First-principles data

C substituting for one Co atom at a depth of 4.1 Å in Al/Co-terminated CoAl(110) (optimized geometry has C off its nominal site) was studied in rev-vdW-DF2 (remark: this method missed its lab check on pure metals), where its reaction energy for replacing one Co with C, consuming CH4(g) and forming 2 H2(g) and ferromagnetic Co(s) equals 5.17 eV.
Within RPBE on rescaled rev-vdW-DF2 geometries, Ru in place of one Si atom 4.5 Å below the Si-terminated hexagonal MoSi2(10-11) surface (remark: the same calculation in rev-vdW-DF2 missed its lab check on pure metals) is found to have a Ru-for-Si substitution energy vs. solid ruthenium and silicon of 2.05 eV.
substitutional In at the Mo site 2.4 Å below the Si-terminated Mo3Si(110) surface was studied in BEEF-vdW on rescaled rev-vdW-DF2 geometries (remark: the same calculation in rev-vdW-DF2 missed its lab check on pure metals), where its substitution energy of In for Mo (In referenced to gas-phase InH3 minus 3/2 H2, Mo to solid Mo) equals 0.84 eV and its energy of segregation from the corresponding site 4.1 Å deep to this site (negative if favorable) equals -0.10 eV.
N substituting for one Si atom at a depth of 2.5 Å in Si-terminated tetragonal WSi2(112) (optimized geometry has N off its nominal site) was studied in BEEF-vdW on rescaled rev-vdW-DF2 geometries (remark: the same calculation in rev-vdW-DF2 missed its lab check on pure metals; metastable, as a structure with a displaced host atom lies lower), where its substitution energy of N for Si (N referenced to gas-phase NH3 minus 3/2 H2, Si to solid Si) equals 3.11 eV and its energy of segregation from the corresponding site 4.4 Å deep to this site (negative if favorable) equals -1.12 eV.
the Ta_Rh defect 1.2 Å below the Rh(110) surface was studied in r²SCAN+rVV10 on rescaled rev-vdW-DF2 geometries (remark: the same calculation in rev-vdW-DF2 missed its lab check on pure metals), where its Ta-for-Rh substitution energy vs. solid tantalum and rhodium equals -2.53 eV and its energy of segregation from the corresponding site 5.2 Å deep to this site (negative if favorable) equals -0.31 eV.
Ga substituting for one Ru atom 0.8 Å beneath the stepped Ru(10-15) surface was studied in rev-vdW-DF2 (remark: this method missed its lab check on pure metals), where its substitution energy of Ga for Ru (Ga referenced to gas-phase GaH3 minus 3/2 H2, Ru to solid Ru) equals -2.84 eV and its energy of segregation from the corresponding site 3.9 Å deep to this site (negative if favorable) equals -1.27 eV.
Within rev-vdW-DF2, Cu in place of one Si atom in the top plane of the Ni/Si-terminated NiSi(111) surface (axes b < a < c) (remark: this method missed its lab check on pure metals) is found to have a Cu-for-Si substitution energy vs. solid copper and silicon of 0.88 eV and an energy of segregation from the corresponding site 4.9 Å deep to this site (negative if favorable) of -0.35 eV.
Pt_Ir in the outermost atomic layer of Ir(111) was studied in r²SCAN+rVV10 on rescaled rev-vdW-DF2 geometries (remark: the same calculation in rev-vdW-DF2 missed its lab check on pure metals), where its Pt-for-Ir substitution energy vs. solid platinum and iridium equals -0.34 eV and its energy of segregation from the corresponding site 4.4 Å deep to this site (negative if favorable) equals -0.57 eV.
the Ta_Mo defect 3.0 Å below the Mo(100) surface was studied in BEEF-vdW on rescaled rev-vdW-DF2 geometries (remark: the same calculation in rev-vdW-DF2 missed its lab check on pure metals), where its Ta-for-Mo substitution energy vs. solid tantalum and molybdenum equals -0.53 eV and its energy of segregation from the corresponding site 4.6 Å deep to this site (negative if favorable) equals -0.19 eV.
Sn substituting for one Si atom at a depth of 4.2 Å in Si-terminated TaSi2(10-12) was studied in r²SCAN+rVV10 on rescaled rev-vdW-DF2 geometries (remark: the same calculation in rev-vdW-DF2 missed its lab check on pure metals), where its Sn-for-Si substitution energy vs. α-Sn(s) and Si(s) equals 1.73 eV.
Ru substituting for one Ti atom at a depth of 3.8 Å in Si/Ti-terminated Ti5Si3(0001) was studied in RPBE on rescaled rev-vdW-DF2 geometries (remark: the same calculation in rev-vdW-DF2 missed its lab check on pure metals), where its Ru-for-Ti substitution energy vs. solid ruthenium and titanium equals -0.16 eV.
Within BEEF-vdW on rescaled rev-vdW-DF2 geometries, Sb in place of one Zr atom 1.1 Å below the Si-terminated ZrSi2(021) surface (axes c < a < b, Sb relaxes off the site) (remark: the same calculation in rev-vdW-DF2 missed its lab check on pure metals) is found to have a substitution energy of Sb for Zr (Sb referenced to gas-phase SbH3 minus 3/2 H2, Zr to solid Zr) of 1.53 eV.
Within r²SCAN+rVV10 on rescaled rev-vdW-DF2 geometries, substitutional Ga at a top-layer Ni site of the Ni-terminated δ-Ni2Si(100) surface (cell edges b₀ < a₀ < c₀) (remark: the same calculation in rev-vdW-DF2 missed its lab check on pure metals; the clean slab may be magnetic) is found to have a formation energy of substitutional Ga on the Ni site relative to GaH3(g) − 3/2 H2(g) and ferromagnetic Ni(s) of -1.82 eV.
Within RPBE on rescaled rev-vdW-DF2 geometries, Rh substituting for one Si atom at a depth of 6.1 Å in Si-terminated CoSi2(111) (remark: the same calculation in rev-vdW-DF2 missed its lab check on pure metals; the thin clean slab is slightly more stable with its upper planes slid) is found to have a Rh-for-Si substitution energy vs. solid rhodium and silicon of 0.22 eV.
the C54-TiSi2(111) slab with one W atom substituted at the Ti site 1.8 Å below its Si-terminated surface (indices refer to a cell with a < b < c) was studied in RPBE on rescaled rev-vdW-DF2 geometries (remark: the same calculation in rev-vdW-DF2 missed its lab check on pure metals; the clean surface is partly reconstructed), where its W-for-Ti substitution energy vs. solid tungsten and titanium equals 1.16 eV and its energy of segregation from the corresponding site 4.7 Å deep to this site (negative if favorable) equals 0.43 eV.
the Ni_Cu defect 4.1 Å below the Cu(111) surface was studied in r²SCAN+rVV10 on rescaled rev-vdW-DF2 geometries (remark: the same calculation in rev-vdW-DF2 missed its lab check on pure metals), where its energy change on replacing one Cu with Ni (solid Cu and ferromagnetic solid Ni reservoirs) equals -0.01 eV.
P substituting for one Si atom at a depth of 1.9 Å in Si-terminated PtSi(011) (cell edges b₀ < a₀ < c₀) was studied in BEEF-vdW on rescaled rev-vdW-DF2 geometries (remark: the same calculation in rev-vdW-DF2 missed its lab check on pure metals), where its substitution energy of P for Si (P referenced to gas-phase PH3 minus 3/2 H2, Si to solid Si) equals 0.59 eV and its energy of segregation from the corresponding site 5.1 Å deep to this site (negative if favorable) equals -0.17 eV.
Within rev-vdW-DF2, Ge_Al in IrAl(110) (Al/Ir-terminated, site depth 4.4 Å) (remark: this method missed its lab check on pure metals) is found to have a Ge-for-Al substitution energy vs. solid germanium and aluminum of 2.10 eV.
Within rev-vdW-DF2, Cu_Co in CoSi(100) (Co/Si-terminated, site depth 0.9 Å) (remark: this method missed its lab check on pure metals; the clean slab may be magnetic) is found to have a ΔE for host + Cu(s) → host with Cu replacing one Co + Co(s, ferromagnetic) of 0.86 eV.
Si-terminated MnP-type RhSi(011) with one Si atom replaced by In at a depth of 1.4 Å (shortest axis b, longest axis c, indium relaxes out of the lattice site) was studied in BEEF-vdW on rescaled rev-vdW-DF2 geometries (remark: the same calculation in rev-vdW-DF2 missed its lab check on pure metals), where its substitution energy of In for Si (In referenced to gas-phase InH3 minus 3/2 H2, Si to solid Si) equals -0.50 eV and its energy of segregation from the corresponding site 4.2 Å deep to this site (negative if favorable) equals -0.59 eV.
Within r²SCAN+rVV10 on rescaled rev-vdW-DF2 geometries, the Ag_W defect 4.4 Å below the W(110) surface (remark: the same calculation in rev-vdW-DF2 missed its lab check on pure metals) is found to have an Ag-for-W substitution energy vs. solid silver and tungsten of 2.63 eV.
Ge substituting for one Al atom at a depth of 4.0 Å in Al-terminated Al3Ta(110) was studied in RPBE on rescaled rev-vdW-DF2 geometries (remark: the same calculation in rev-vdW-DF2 missed its lab check on pure metals), where its Ge-for-Al substitution energy vs. solid germanium and aluminum equals 0.47 eV.
Within r²SCAN+rVV10 on rescaled rev-vdW-DF2 geometries, B in place of one Cu atom 3.5 Å below the Al-terminated θ-CuAl2(001) surface (remark: the same calculation in rev-vdW-DF2 missed its lab check on pure metals) is found to have a substitution energy of B for Cu (B referenced to gas-phase BH3 minus 3/2 H2, Cu to solid Cu) of 0.45 eV.
O_Pd in the outermost atomic layer of Pd(100) (optimized geometry has O off its nominal site) was studied in BEEF-vdW on rescaled rev-vdW-DF2 geometries (remark: the same calculation in rev-vdW-DF2 missed its lab check on pure metals), where its substitution energy of O for Pd (O referenced to gas-phase H2O minus H2, Pd to solid Pd) equals 1.67 eV and its energy of segregation from the corresponding site 3.9 Å deep to this site (negative if favorable) equals -1.62 eV.
Within r²SCAN+rVV10 on rescaled rev-vdW-DF2 geometries, substitutional I at the Ru site 4.3 Å below the Al-terminated RuAl(100) surface (remark: the same calculation in rev-vdW-DF2 missed its lab check on pure metals) is found to have a reaction energy for substituting I for Ru, consuming HI(g) and yielding ½ H2(g) and Ru(s) of 4.08 eV.
Within RPBE on rescaled rev-vdW-DF2 geometries, O in place of one Ni atom 4.0 Å below the ferromagnetic Ni(111) surface (O relaxes off the site) (remark: the same calculation in rev-vdW-DF2 missed its lab check on pure metals) is found to have a substitutional formation energy (O from H2O(g) − H2(g), Ni to ferromagnetic solid Ni) of 3.35 eV.
Within BEEF-vdW on rescaled rev-vdW-DF2 geometries, substitutional Mo at the Ir site 0.8 Å below the Si-terminated IrSi(011) surface (cell edges b₀ < a₀ < c₀) (remark: the same calculation in rev-vdW-DF2 missed its lab check on pure metals) is found to have a Mo-for-Ir substitution energy vs. solid molybdenum and iridium of 1.61 eV and an energy of segregation from the corresponding site 3.5 Å deep to this site (negative if favorable) of 0.26 eV.
Within RPBE on rescaled rev-vdW-DF2 geometries, N substituting for one Ni atom at a depth of 4.2 Å in Al/Ni-terminated NiAl(110) (optimized geometry has N off its nominal site) (remark: the same calculation in rev-vdW-DF2 missed its lab check on pure metals) is found to have a formation energy of substitutional N on the Ni site relative to NH3(g) − 3/2 H2(g) and ferromagnetic Ni(s) of 2.66 eV.
Within rev-vdW-DF2, N in place of one Ti atom 0.2 Å below the TiN(100) surface (optimized geometry has N off its nominal site) (remark: this method missed its lab check on pure metals; metastable, as the impurity lies over 1 eV lower away from the site) is found to have a substitution energy of N for Ti (N referenced to gas-phase NH3 minus 3/2 H2, Ti to solid Ti) of 6.89 eV.
Mo substituting for one Si atom at a depth of 4.6 Å in Si-terminated NiSi2(111) (optimized geometry has Mo off its nominal site) was studied in BEEF-vdW on rescaled rev-vdW-DF2 geometries (remark: the same calculation in rev-vdW-DF2 missed its lab check on pure metals), where its Mo-for-Si substitution energy vs. solid molybdenum and silicon equals 0.59 eV.
Mo substituting for Zr in amorphous ZrB2 (mean across local environments, one per site) was studied in RPBE on r²SCAN geometries (remark: not checked against measurements; a learned potential made the glass), where its E_sub (vs. bulk Mo and bulk Zr) equals 1.06 eV.
Ta substituting for Ti in amorphous Ti47N33O20 (mean across local environments, one per site) was studied in RPBE on r²SCAN geometries (remark: not checked against measurements; a learned potential made the glass), where its E_sub (vs. bulk Ta and bulk Ti) equals 1.25 eV.